Relaxed structures from a DFT study of Ti on Si's site at the C core of the 90° Shockley partial in SiC (F-43m)

They can include metastable forms and reference structures, such as a clean host or a free molecule. Learned potentials proposed many of the starting structures, and made any amorphous part.

The defect in the dipole's cell (C288Si287Ti, charge -2), relaxed in r2SCAN:
576
Lattice="15.0888 -15.1411 0.0158 16.9147 15.1411 -0.0209 0 0 12.3218" pbc="T T T"
C 8.446 -7.866 0.012
Si 15.608 -7.252 0.006
C 15.643 -5.365 0.006
C 20.921 -5.392 0.007
Si 22.694 -4.797 0.023
Si 6.601 -4.692 0.009
Si 17.429 -4.734 0.005
C 22.743 -2.923 0.022
C 27.828 -2.907 0.012
C 6.524 -2.801 0.005
C 12.196 -2.823 0.001
C 17.536 -2.848 0.003
Si 2.871 -2.196 0.01
Si 14.035 -2.198 0.004
Si 19.336 -2.224 -0.001
C 2.612 -0.308 0.032
C 14.298 -0.315 0.005
Si 0.806 0.322 0.004
Si 6.051 0.36 0.016
C 16.287 2.211 0
C 27.272 2.178 0
Si 18.092 2.838 -0.001
Si 12.831 2.893 0.001
C 18.162 4.733 0.002
C 23.557 4.706 0.012
C 12.871 4.76 0.006
Si 14.635 5.374 0.004
Si 19.959 5.35 0.005
Si 25.359 5.351 -0.001
C 9.34 7.236 -0.002
C 14.638 7.254 0.006
C 19.971 7.253 0.001
Si 11.104 7.848 0.019
Si 16.403 7.886 0
Si 21.759 7.891 0.003
C 11.076 9.71 0.046
C 16.362 9.775 -0.004
C 21.731 9.794 -0.006
Si 12.817 10.359 0.007
Si 18.126 10.408 -0.008
C 18.027 12.299 -0.015
Si 14.455 12.912 -0.016
Si 10.919 0.494 0.139
Si 23.574 2.772 0.064
Si 24.507 -2.339 0.152
C 25.059 -0.559 0.462
Si 8.819 0.5 1.165
C 26.527 -0.481 1.318
C 9.409 -2.731 1.448
C 13.051 -12.931 1.544
Si 14.812 -12.293 1.549
C 14.739 -10.405 1.547
C 20.031 -10.371 1.53
Si 11.145 -9.776 1.548
Si 16.505 -9.771 1.547
C 11.141 -7.867 1.545
C 16.489 -7.888 1.545
C 21.774 -7.889 1.539
Si 18.258 -7.254 1.544
Si 12.935 -7.243 1.547
C 18.285 -5.378 1.545
C 7.55 -5.291 1.546
C 12.969 -5.347 1.547
Si 20.059 -4.763 1.549
Si 9.369 -4.657 1.508
Si 14.772 -4.726 1.546
C 20.138 -2.892 1.543
C 14.879 -2.837 1.549
Si 11.341 -2.151 1.526
Si 16.696 -2.204 1.542
C 22.175 -0.454 1.509
C 16.941 -0.319 1.528
Si 18.771 0.304 1.502
Si 30.161 0.316 1.511
C 3.26 2.227 1.532
C 13.654 2.218 1.542
C 18.975 2.197 1.53
C 8.452 2.315 1.466
Si 15.435 2.847 1.542
Si 20.817 2.794 1.532
Si 26.287 2.797 1.542
Si 4.983 2.901 1.516
Si 10.206 2.942 1.525
C 15.502 4.736 1.543
C 20.859 4.707 1.542
C 26.277 4.72 1.533
C 10.223 4.79 1.539
Si 6.698 5.397 1.508
Si 11.994 5.376 1.544
Si 17.283 5.365 1.541
C 17.294 7.259 1.54
C 22.671 7.26 1.546
Si 13.748 7.872 1.546
Si 19.075 7.888 1.539
C 13.71 9.75 1.547
C 19.041 9.787 1.535
Si 15.458 10.395 1.536
Si 20.821 10.431 1.533
C 15.363 12.282 1.523
Si 17.102 12.93 1.522
C 16.879 14.822 1.518
Si 23.545 -7.299 1.552
Si 7.548 -7.223 1.555
C 23.534 -5.455 1.563
Si 25.28 -4.838 1.626
C 3.822 -2.812 1.554
Si 21.915 -2.296 1.562
Si 26.93 -2.323 1.559
Si 5.609 -2.144 1.567
C 5.334 -0.257 1.612
C 11.762 -0.299 1.591
Si 3.479 0.342 1.563
Si 13.508 0.326 1.561
C 24.474 2.259 1.62
Si 22.664 5.334 1.559
C 11.99 7.238 1.555
C 25.237 -2.997 1.716
Ti 24.104 0.228 2.006
C 9.096 -0.278 2.894
Si 8.603 -2.105 3.021
C 29.262 -0.333 3.009
Si 21.369 0.238 3.029
Si 27.374 0.279 2.97
Si 7.582 2.943 3.014
C 7.581 4.796 3.042
C 15.714 -12.927 3.087
Si 17.464 -12.287 3.091
C 12.055 -10.414 3.086
C 17.394 -10.405 3.087
Si 13.835 -9.778 3.087
Si 19.149 -9.763 3.081
C 8.446 -7.87 3.095
C 13.824 -7.885 3.086
C 19.128 -7.894 3.084
Si 15.606 -7.255 3.085
Si 20.892 -7.28 3.082
Si 10.241 -7.221 3.082
C 15.642 -5.368 3.085
C 20.896 -5.428 3.089
C 10.258 -5.297 3.07
Si 22.661 -4.853 3.099
Si 12.082 -4.701 3.086
Si 17.427 -4.736 3.084
Si 6.653 -4.635 3.092
C 22.654 -3.037 3.108
C 17.529 -2.853 3.082
C 27.837 -2.901 3.097
C 12.165 -2.805 3.096
C 6.644 -2.668 3.091
Si 2.864 -2.198 3.087
Si 14.027 -2.191 3.091
Si 19.321 -2.23 3.078
C 2.62 -0.307 3.086
C 14.302 -0.311 3.112
C 19.55 -0.343 3.059
Si 0.818 0.323 3.068
Si 10.873 0.346 3.092
Si 16.11 0.319 3.086
C 21.692 2.144 3.087
C 11.02 2.236 3.061
C 16.294 2.21 3.079
C 27.246 2.178 3.059
C 5.824 2.349 3.068
Si 18.099 2.835 3.073
Si 29.032 2.826 3.059
Si 12.798 2.85 3.077
C 12.852 4.732 3.084
C 18.168 4.733 3.078
C 23.557 4.706 3.127
Si 25.362 5.346 3.081
Si 9.346 5.394 3.074
Si 14.625 5.36 3.082
Si 19.966 5.352 3.08
C 9.339 7.245 3.083
C 14.631 7.244 3.084
C 19.981 7.263 3.078
Si 11.107 7.842 3.1
Si 16.398 7.88 3.08
Si 21.774 7.906 3.082
C 11.088 9.692 3.125
C 16.359 9.77 3.075
C 21.762 9.832 3.074
Si 12.819 10.358 3.092
Si 18.123 10.405 3.072
C 18.022 12.296 3.062
Si 14.452 12.918 3.053
Si 6.016 0.498 3.215
Si 23.564 2.784 3.156
Si 24.325 -2.34 3.308
C 23.748 -0.615 3.987
Si 8.11 0.507 4.25
C 22.229 -0.517 4.485
C 8.441 2.317 4.549
C 13.038 -12.937 4.62
Si 14.807 -12.3 4.627
C 14.735 -10.41 4.628
C 20.03 -10.368 4.631
Si 11.149 -9.778 4.627
Si 16.503 -9.774 4.627
C 11.139 -7.871 4.622
C 16.486 -7.891 4.626
C 21.777 -7.888 4.623
Si 18.255 -7.257 4.624
Si 23.547 -7.29 4.64
Si 7.545 -7.227 4.635
Si 12.934 -7.246 4.624
C 12.969 -5.353 4.622
C 18.279 -5.383 4.626
C 23.544 -5.44 4.649
C 7.549 -5.296 4.632
Si 20.05 -4.774 4.626
Si 9.365 -4.661 4.622
Si 14.773 -4.729 4.625
C 20.113 -2.908 4.63
C 3.805 -2.831 4.622
C 14.882 -2.844 4.625
C 9.402 -2.734 4.62
Si 21.878 -2.343 4.632
Si 26.951 -2.281 4.631
Si 16.694 -2.206 4.622
Si 5.574 -2.146 4.627
C 26.711 -0.387 4.551
C 16.94 -0.322 4.623
Si 3.417 0.334 4.645
Si 13.444 0.337 4.647
Si 18.745 0.308 4.603
Si 30.145 0.311 4.567
C 3.254 2.227 4.621
C 13.644 2.219 4.621
C 18.962 2.2 4.615
Si 15.433 2.843 4.617
Si 20.794 2.806 4.615
Si 26.336 2.808 4.633
Si 4.98 2.907 4.62
Si 10.2 2.896 4.599
C 15.499 4.733 4.621
C 20.849 4.716 4.624
C 26.281 4.715 4.618
C 10.219 4.762 4.61
Si 22.652 5.347 4.645
Si 6.7 5.396 4.594
Si 11.989 5.365 4.626
Si 17.282 5.361 4.618
C 11.988 7.231 4.637
C 17.292 7.255 4.619
C 22.665 7.266 4.629
Si 13.748 7.865 4.626
Si 19.073 7.883 4.618
C 13.714 9.741 4.625
C 19.037 9.78 4.612
Si 15.459 10.395 4.614
Si 20.815 10.421 4.612
C 15.364 12.286 4.599
Si 17.104 12.931 4.599
C 16.884 14.824 4.581
Si 25.303 -4.84 4.684
C 25.288 -3.002 4.743
Si 11.298 -2.154 4.652
C 5.162 -0.283 4.681
C 11.579 -0.27 4.694
C 24.561 2.138 4.734
Si 24.962 0.237 5.016
C 7.824 -0.284 5.961
Si 8.322 -2.138 6.093
C 19.607 -0.344 6.12
C 29.358 -0.339 6.123
Si 21.469 0.242 6.072
Si 27.559 0.26 6.082
C 21.687 2.149 6.143
C 5.875 2.254 6.144
Si 7.591 2.93 6.102
C 7.581 4.784 6.128
Si 9.348 5.381 6.149
C 18.027 12.298 6.144
Si 14.466 12.906 6.142
C 15.709 -12.927 6.169
Si 17.458 -12.286 6.171
C 12.054 -10.415 6.169
C 17.395 -10.399 6.168
Si 13.834 -9.777 6.169
Si 19.148 -9.744 6.163
C 8.442 -7.879 6.175
C 13.821 -7.884 6.167
C 19.136 -7.873 6.164
Si 15.605 -7.254 6.167
Si 20.906 -7.257 6.163
Si 10.239 -7.239 6.163
C 15.64 -5.367 6.168
C 20.925 -5.387 6.169
C 10.27 -5.327 6.15
Si 22.7 -4.79 6.186
Si 6.6 -4.693 6.171
Si 12.09 -4.714 6.162
Si 17.425 -4.736 6.166
C 22.753 -2.909 6.191
C 27.844 -2.919 6.169
C 6.523 -2.802 6.166
C 12.194 -2.825 6.162
C 17.527 -2.85 6.167
Si 2.872 -2.196 6.17
Si 14.033 -2.2 6.164
Si 19.321 -2.225 6.16
C 2.613 -0.309 6.191
C 14.296 -0.316 6.165
Si 0.808 0.321 6.162
Si 16.097 0.32 6.154
Si 6.051 0.36 6.177
C 16.287 2.21 6.159
C 27.267 2.156 6.163
C 11.076 2.34 6.154
Si 18.091 2.837 6.154
Si 23.537 2.751 6.219
Si 29.041 2.83 6.152
Si 12.832 2.892 6.161
C 18.161 4.732 6.161
C 23.549 4.683 6.184
C 12.872 4.759 6.166
Si 19.957 5.349 6.163
Si 25.35 5.333 6.16
Si 14.636 5.373 6.163
C 9.342 7.233 6.16
C 14.638 7.253 6.166
C 19.97 7.252 6.161
Si 11.107 7.844 6.181
Si 16.403 7.885 6.16
Si 21.757 7.89 6.165
C 11.083 9.702 6.21
C 16.362 9.774 6.155
C 21.73 9.793 6.156
Si 12.824 10.352 6.166
Si 18.126 10.407 6.152
Si 24.521 -2.313 6.315
Si 10.919 0.493 6.299
C 25.087 -0.496 6.814
Si 8.819 0.5 7.326
C 26.606 -0.494 7.495
C 9.408 -2.734 7.609
C 8.452 2.314 7.627
C 13.054 -12.935 7.704
Si 14.813 -12.294 7.709
C 14.738 -10.406 7.708
C 20.032 -10.37 7.691
Si 11.129 -9.802 7.71
Si 16.505 -9.771 7.708
C 11.129 -7.886 7.706
C 16.49 -7.887 7.706
C 21.776 -7.888 7.7
Si 12.927 -7.252 7.708
Si 18.259 -7.251 7.705
Si 23.548 -7.299 7.712
Si 7.544 -7.229 7.717
C 23.542 -5.453 7.722
C 12.963 -5.354 7.708
C 18.288 -5.372 7.706
C 7.549 -5.295 7.706
Si 20.063 -4.755 7.708
Si 9.367 -4.661 7.669
Si 14.768 -4.729 7.707
C 20.144 -2.874 7.704
C 3.821 -2.811 7.715
C 14.874 -2.84 7.711
Si 21.919 -2.278 7.717
Si 26.963 -2.334 7.719
Si 11.34 -2.152 7.687
Si 16.69 -2.205 7.705
Si 5.609 -2.144 7.728
C 22.163 -0.388 7.661
C 16.929 -0.319 7.694
Si 3.478 0.342 7.724
Si 13.508 0.325 7.722
Si 18.75 0.307 7.669
Si 30.174 0.312 7.668
C 3.261 2.227 7.693
C 13.655 2.217 7.703
C 18.964 2.198 7.693
Si 26.265 2.728 7.709
Si 15.435 2.846 7.703
Si 20.798 2.801 7.697
Si 4.984 2.902 7.677
Si 10.206 2.941 7.686
C 15.502 4.736 7.704
C 20.85 4.709 7.704
C 26.244 4.669 7.696
C 10.224 4.789 7.7
Si 22.655 5.329 7.724
Si 6.699 5.398 7.669
Si 11.995 5.374 7.706
Si 17.282 5.364 7.702
C 11.993 7.235 7.717
C 17.293 7.258 7.701
C 22.667 7.255 7.707
Si 13.75 7.869 7.708
Si 19.074 7.888 7.7
C 13.714 9.747 7.71
C 19.04 9.787 7.696
Si 15.461 10.393 7.697
Si 20.82 10.432 7.694
C 15.369 12.28 7.684
Si 17.106 12.929 7.683
C 16.887 14.821 7.676
Si 25.291 -4.841 7.782
C 5.334 -0.257 7.773
C 11.761 -0.3 7.752
C 24.38 2.109 7.811
C 25.261 -2.999 7.866
Si 23.909 0.229 8.037
C 9.096 -0.278 9.054
Si 27.418 0.269 9.116
C 15.715 -12.927 9.248
C 12.052 -10.419 9.247
C 17.396 -10.404 9.247
Si 13.834 -9.779 9.247
Si 19.15 -9.762 9.242
C 13.823 -7.887 9.246
C 19.13 -7.891 9.244
Si 15.606 -7.255 9.246
Si 20.894 -7.277 9.242
Si 10.237 -7.227 9.243
C 15.643 -5.368 9.246
C 20.9 -5.422 9.247
C 10.256 -5.301 9.231
Si 12.08 -4.704 9.248
Si 17.428 -4.734 9.246
C 17.532 -2.85 9.244
Si 2.864 -2.198 9.249
Si 19.322 -2.225 9.242
Si 8.602 -2.105 9.182
C 2.62 -0.307 9.248
C 19.546 -0.338 9.223
C 29.288 -0.335 9.169
Si 0.818 0.322 9.231
Si 21.341 0.262 9.194
C 11.02 2.235 9.222
C 16.292 2.211 9.242
C 27.249 2.169 9.218
C 5.824 2.349 9.229
Si 12.799 2.85 9.238
Si 18.095 2.837 9.239
Si 29.032 2.824 9.217
Si 7.582 2.943 9.175
C 12.852 4.731 9.245
C 18.165 4.734 9.241
C 7.582 4.796 9.203
Si 25.351 5.332 9.243
Si 9.346 5.393 9.235
Si 14.625 5.36 9.244
Si 19.963 5.354 9.244
C 9.34 7.244 9.244
C 14.631 7.244 9.247
C 19.979 7.264 9.24
Si 16.399 7.88 9.242
Si 21.772 7.907 9.242
C 16.359 9.77 9.238
C 21.761 9.833 9.234
Si 18.123 10.405 9.234
C 18.022 12.296 9.226
Si 14.461 12.916 9.217
Si 17.464 -12.287 9.252
C 8.442 -7.879 9.254
Si 22.666 -4.852 9.254
Si 6.652 -4.635 9.252
C 22.671 -3.028 9.251
C 27.847 -2.907 9.266
C 12.163 -2.807 9.258
C 6.643 -2.668 9.251
Si 14.025 -2.192 9.254
C 14.299 -0.312 9.276
Si 10.872 0.345 9.253
Si 16.106 0.32 9.252
C 21.664 2.154 9.26
Si 23.534 2.763 9.34
C 23.548 4.688 9.283
Si 11.109 7.84 9.261
C 11.091 9.69 9.286
Si 12.824 10.356 9.256
Si 24.353 -2.358 9.417
Si 6.015 0.498 9.376
C 23.843 -0.523 9.872
Si 8.109 0.507 10.411
C 22.312 -0.512 10.574
C 26.748 -0.37 10.689
Si 30.145 0.311 10.734
C 8.441 2.317 10.71
C 16.884 14.824 10.747
C 13.04 -12.935 10.78
Si 14.808 -12.299 10.787
C 14.736 -10.409 10.787
C 20.03 -10.367 10.791
Si 11.151 -9.775 10.788
Si 16.504 -9.773 10.787
C 11.141 -7.868 10.782
C 16.487 -7.889 10.786
C 21.777 -7.887 10.782
Si 18.257 -7.255 10.784
Si 23.547 -7.29 10.798
Si 7.544 -7.225 10.795
Si 12.935 -7.245 10.785
C 12.97 -5.351 10.783
C 18.284 -5.379 10.786
C 23.541 -5.441 10.805
C 7.549 -5.295 10.791
Si 20.057 -4.769 10.786
Si 25.297 -4.836 10.838
Si 9.365 -4.66 10.782
Si 14.774 -4.728 10.786
C 20.131 -2.898 10.784
C 3.805 -2.83 10.783
C 14.885 -2.843 10.786
C 9.402 -2.733 10.78
Si 21.903 -2.338 10.777
Si 26.945 -2.268 10.79
Si 11.298 -2.154 10.813
Si 16.697 -2.205 10.785
Si 5.574 -2.145 10.788
C 5.161 -0.283 10.842
C 16.943 -0.32 10.786
Si 3.417 0.334 10.807
Si 13.443 0.337 10.81
Si 18.749 0.311 10.774
C 3.254 2.227 10.782
C 13.643 2.22 10.783
C 18.96 2.203 10.783
Si 15.432 2.844 10.781
Si 20.79 2.81 10.792
Si 26.34 2.814 10.789
Si 4.979 2.907 10.78
Si 10.2 2.896 10.76
C 15.499 4.734 10.784
C 20.848 4.718 10.789
C 26.284 4.72 10.777
C 10.219 4.762 10.771
Si 6.7 5.396 10.755
Si 11.989 5.365 10.787
Si 17.282 5.362 10.782
Si 22.652 5.35 10.803
C 11.988 7.231 10.799
C 17.292 7.255 10.781
C 22.665 7.269 10.785
Si 13.748 7.866 10.789
Si 19.073 7.884 10.78
C 13.713 9.742 10.792
C 19.037 9.78 10.774
Si 15.458 10.396 10.778
Si 20.815 10.422 10.773
C 15.363 12.287 10.766
Si 17.104 12.931 10.764
C 25.271 -2.994 10.885
C 11.578 -0.27 10.856
C 24.564 2.149 10.881
Si 24.986 0.26 11.069
C 7.825 -0.284 12.122
Si 21.552 0.237 12.245
Si 27.539 0.281 12.244
C 15.708 -12.927 12.33
Si 17.457 -12.285 12.332
C 12.06 -10.406 12.329
C 17.394 -10.4 12.329
Si 13.839 -9.773 12.329
Si 19.147 -9.745 12.324
C 13.825 -7.88 12.327
C 19.134 -7.875 12.325
Si 20.904 -7.26 12.323
Si 10.244 -7.23 12.323
C 10.273 -5.321 12.31
Si 12.093 -4.71 12.323
Si 8.322 -2.137 12.254
C 19.643 -0.344 12.269
C 29.342 -0.334 12.291
Si 16.099 0.321 12.317
C 21.716 2.148 12.307
C 5.875 2.254 12.305
C 11.076 2.341 12.315
Si 29.045 2.839 12.311
Si 7.591 2.93 12.263
C 7.58 4.785 12.289
Si 9.347 5.382 12.309
